{"formula": "Zn3Sb2O8", "sg": "P21/c", "xc": "the Bethe-Salpeter equation for an X-ray absorption spectrum (on r2SCAN's bands)", "remark": "at one of O's 8 sites", "σ_abs at the first O K-edge XAS peak (BSE) [Mb]": 1.70}
{"formula": "ferroelectric lithium tantalate", "sg": "R3c", "xc": "the Bethe-Salpeter equation for an X-ray absorption spectrum (on r2SCAN's bands)", "σ_abs at the first O K-edge XAS peak (BSE) [Mb]": 1.81}
{"formula": "thorium titanate", "sg": "C2/m", "xc": "the Bethe-Salpeter equation for an X-ray absorption spectrum (on r2SCAN's bands)", "remark": "at one of O's 3 sites", "σ_abs at the first O K-edge XAS peak (BSE) [Mb]": 1.55}
{"formula": "Ba1 Ca1 O6 Ti2", "sg": "I4mm", "xc": "the Bethe-Salpeter equation for an X-ray absorption spectrum (on r2SCAN's bands)", "remark": "at one of O's 2 sites", "σ_abs at the first O K-edge XAS peak (BSE) [Mb]": 1.71}